Simulation summary

## BaWS4 in I41/a
HSE06 results
calculated bandgap energy: 2.35 eV

## Ga2BP3 in P3m1, No. 156, +1.2% uniaxial strain along [0001]
HSE06 results
calculated bandgap energy: 1.58 eV